Computed values

1. Gd2W3O12 [C2/c]: DFT (r2SCAN) bulk-to-shear modulus ratio 2.04, longitudinal sound velocity v_L 4.10 km/s, transverse sound velocity 2.23 km/s, Debye velocity 2.49 km/s, Debye temperature (Θ_D) 309 K, lower limit of lattice thermal conductivity 0.83 W m⁻¹ K⁻¹
2. BaIn2Sn3 [C2/m], 119Sn Mössbauer spectrum: DFT (r2SCAN) average isomer shift relative to CaSnO3 or SnO2 2.48 mm/s
3. Ba4Pd [#10]: r²SCAN+rVV10 (remark: metallic, and in good metals electrons carry most of the heat) bulk-to-shear modulus ratio 1.88, longitudinal sound velocity v_L 2.09 km/s, transverse sound velocity 1.17 km/s, Debye velocity 1.30 km/s, Debye temperature (Θ_D) 103 K, lower limit of lattice thermal conductivity 0.18 W m⁻¹ K⁻¹
4. Rb2EuBr5 [#62]: r²SCAN+rVV10 V_zz at the Rb nucleus -1.87 ×10²¹ V/m², asymmetry parameter η of the Rb EFG tensor 0.84, magnitude of C_Q(Rb) 6.04 MHz, max. NQR freq. (Rb) 3.36 MHz
5. BaSiO3 (barium metasilicate) [#15]: DFT (r2SCAN) bulk modulus B 69 GPa
6. Ag4ZnGa5 [#12]: DFT (r2SCAN) CIELAB lightness L* 90, CIELAB a* 0.00, b* value 6, CIELAB chroma 6
7. SrAg2Au3 [#191]: DFT (r2SCAN) elastic tensor component C11 124 GPa, elastic tensor component C12 68.6 GPa, elastic tensor component C13 71.7 GPa, elastic tensor component C33 161 GPa, elastic tensor component C44 26.5 GPa
8. Ti2Ta4In3C3 [#15]: DFT (r2SCAN) titanium 3d density of states at the Fermi energy per eV per titanium atom 0.58, tantalum 5d density of states at the Fermi energy per eV per tantalum atom 0.44, indium 5s density of states at the Fermi energy per eV per indium atom 0.007, indium 5p density of states at the Fermi energy per eV per indium atom 0.13, carbon 2p density of states at the Fermi energy per eV per carbon atom 0.051
9. LaYRu [P21/c]: DFT (r2SCAN) reflectance at a wavelength of 450 nm 50 %, reflectance at a wavelength of 550 nm 49 %, reflectance at a wavelength of 633 nm 50 %, reflectance at a wavelength of 650 nm 50 %
10. Ca4Pt3Au [#123]: DFT (r2SCAN) DOS at E_F with SOC 0.25 per eV per atom
11. Y3ScAs4 [#65]: hybrid DFT (HSE06) calculated band-gap energy 0.00 eV
12. LiGaThCl6 [#163]: r²SCAN+rVV10 shifted to the HSE06 gap static refractive index n(0) 1.82, high-frequency dielectric constant 3.33, refractive index at 589 nm 1.87, birefringence Δn at long wavelengths 0.010, 589 nm birefringence 0.008, Abbe number 28
13. NaNiIrO4 [#74]: r²SCAN+U energy above the ground-state hull 36 meV/atom, theoretical density 6.72 g cm⁻³, formation energy per atom including spin-orbit coupling -1.250 eV/atom
14. C8H12CdN8O4 [#14]: r²SCAN+rVV10 energy above the ground-state hull 205 meV/atom, cohesive energy 4.57 eV/atom, theoretical density 2.10 g cm⁻³
15. MgIn5 [#65]: DFT (r2SCAN) CIELAB lightness L* 96, CIELAB a* 0.00, b* value 0.00, CIELAB chroma 0.00
16. CaSc2Mg [#99]: DFT (r2SCAN) CIELAB lightness L* 81, CIELAB a* -1, b* value 3, CIELAB chroma 3
17. NbRh [#51]: DFT (r2SCAN) width of the hyperbolic region 0.00 eV, mean imaginary dielectric constant ε₂ due to interband transitions at wavelengths of 800 to 2500 nm 43
18. Nb2V3Ni [P63/mmc]: DFT (r2SCAN) CIELAB lightness L* 82, CIELAB a* -2, b* value 3, CIELAB chroma 4
19. Fr5AgPoO2 [#123]: r²SCAN+rVV10 magnitude of C_Q(O) 5.53 MHz, max. NQR freq. (O) 1.66 MHz
20. Au4ICl3 [Cmm2]: r²SCAN+rVV10 hole density-of-states effective mass 1.0 m_0, VB effective density of states at 300 K 2.7e+19 cm^-3, valence-band separation E_v1 − E_v2 0.27 eV
21. Ag2MnAuCl8 [P-1]: r²SCAN+U total magnetic moment per atom 0.33 μB per atom
22. Na2CeP2 [P-3m1]: DFT (r2SCAN) Ce 5d electron count per atom (filled states) 2.2, Ce 4f electron count per atom (filled states) 1.0, Ce 4f-band center vs. VBM (occupied states) -0.38 eV, P 3p electron count per atom (filled states) 4.1, P 3p-band center vs. VBM (occupied states) -1.10 eV
23. NaLi2CuS2 [Ibam]: DFT (r2SCAN) energy above the ground-state hull 44 meV/atom, cohesive energy 3.46 eV/atom, theoretical density 2.54 g cm⁻³
24. Rb2K3AuP2 [#194]: r²SCAN+rVV10 V_zz at the Rb nucleus -1.26 ×10²¹ V/m², asymmetry parameter η of the Rb EFG tensor 0.00, magnitude of C_Q(Rb) 4.07 MHz, max. NQR freq. (Rb) 2.04 MHz, V_zz at the P nucleus 2.47 ×10²¹ V/m², asymmetry parameter η of the P EFG tensor 0.00
25. Mg5AgAu3 [#193]: DFT (r2SCAN) ⟨q_Bader⟩(Mg) 1.57 e, ⟨q_Bader⟩(Ag) -0.65 e, ⟨q_Bader⟩(Au) -2.40 e
26. Ba2Pd6InGe [#12]: DFT (r2SCAN) elastic tensor component C46 -10.2 GPa
27. RuTa2(P2O7)3 [#14]: DFT (r2SCAN) energy above the ground-state hull 2 meV/atom, cohesive energy 5.79 eV/atom, theoretical density 4.11 g cm⁻³, formation energy per atom including spin-orbit coupling -2.386 eV/atom
28. BaZn [#194]: r²SCAN+rVV10 Ba 5p electron count per atom (filled states) 6.0, centroid of the occupied Ba 5p PDOS (E_F = 0) -14.46 eV, Zn 3d electron count per atom (filled states) 10, centroid of the occupied Zn 3d PDOS (E_F = 0) -7.42 eV
29. Sc2Cr4Si3C3 [C2/c]: DFT (r2SCAN) (remark: metallic, and in good metals electrons carry most of the heat) bulk-to-shear modulus ratio 1.28, longitudinal sound velocity v_L 7.69 km/s, transverse sound velocity 4.76 km/s, Debye velocity 5.24 km/s, Debye temperature (Θ_D) 685 K, lower limit of lattice thermal conductivity 1.8 W m⁻¹ K⁻¹
30. Remeika phase Sm3Co4Sn13: DFT (r2SCAN) samarium 5d density of states at the Fermi energy per eV per samarium atom 0.40, cobalt 3d density of states at the Fermi energy per eV per cobalt atom 0.46, tin 5s density of states at the Fermi energy per eV per tin atom 0.041, tin 5p density of states at the Fermi energy per eV per tin atom 0.24
31. Fe2SeS [#99]: r²SCAN+rVV10 hole effective mass in the ab plane 1.4 m_0
32. NbVSi4 [P2]: DFT (r2SCAN) elastic tensor component C46 -0.3 GPa